## capacitor at V = 0 (film: wurtzite Al<sub>0.67</sub>Sc<sub>0.33</sub>N (0001), both electrodes: TiN (111) with Ti termination), 8 cation planes thick, ordered alloy with zigzag chains of the rarer cation, rock-salt TiN strained to fit the film, abrupt single-domain model, polarized from bottom to top, with one added N atom in the layer of cation plane 4 from the bottom, one per 55 Å², neutral cell
PBEsol on r²SCAN+rVV10 geometries results
remark: not checked against measurements; the electrode is strained by up to 5.6%
formation energy of the added N, relative to N<sub>2</sub> at 0 K, uncorrected: 2.29 eV